PBEsol on r2SCAN+rVV10 geometries predicts that perovskite BaTiO3 with 1 Cd for Ba in 8 formula units (stress-free, space group Cm, pseudocubic axes a ≤ b ≤ c) (remark: not checked against measurements; functionals give different space groups) has a mean Z*$_{aa}$(Ba) of 2.76 e, a ⟨Z*$_{bb}$⟩ of Ba of 2.76 e, a mean cc component of the Born effective charge tensor of Ba of 2.89 e, a mean Z*$_{aa}$(Cd) of 2.78 e, a ⟨Z*$_{bb}$⟩ of Cd of 2.78 e and a mean cc component of the Born effective charge tensor of Cd of 2.65 e.
PBEsol on r2SCAN+rVV10 geometries gives perovskite BaTiO3 with 1 Nd for Ba and 1 Al for Ti in 8 formula units (one quasi-random cell, stress-free, space group R3m, pseudocubic axes a ≤ b ≤ c) (remark: not checked against measurements) a mean Z*$_{aa}$(Ba) of 2.81 e, a ⟨Z*$_{bb}$⟩ of Ba of 2.81 e, a mean cc component of the Born effective charge tensor of Ba of 2.81 e, a mean Z*$_{aa}$(Nd) of 4.17 e, a ⟨Z*$_{bb}$⟩ of Nd of 4.17 e and a mean cc component of the Born effective charge tensor of Nd of 4.17 e.
PBEsol on r2SCAN+rVV10 geometries predicts that Mg/La co-doped BaTiO$_{3}$ perovskite (1 Mg replacing Ti and 2 La replacing Ba per 8 f.u.) (lowest-energy configuration found, zero stress, space group Cm, pseudocubic axes with a ≤ b ≤ c) (remark: not checked against measurements) has a mean Z*$_{aa}$(Ba) of 2.80 e, a ⟨Z*$_{bb}$⟩ of Ba of 2.85 e, a mean cc component of the Born effective charge tensor of Ba of 2.85 e, a mean Z*$_{aa}$(La) of 4.44 e, a ⟨Z*$_{bb}$⟩ of La of 4.19 e and a mean cc component of the Born effective charge tensor of La of 4.19 e.
PBEsol on r2SCAN+rVV10 geometries predicts that La/N co-doped BaTiO$_{3}$ perovskite (1 La replacing Ba and 1 N replacing O per 8 f.u.) (lowest-energy configuration found, zero stress, space group Cm, pseudocubic axes with a ≤ b ≤ c) (remark: not checked against measurements) has a mean Z*$_{aa}$(Ba) of 2.80 e, a ⟨Z*$_{bb}$⟩ of Ba of 2.80 e, a mean cc component of the Born effective charge tensor of Ba of 2.83 e, a mean Z*$_{aa}$(La) of 4.31 e, a ⟨Z*$_{bb}$⟩ of La of 4.31 e and a mean cc component of the Born effective charge tensor of La of 3.94 e.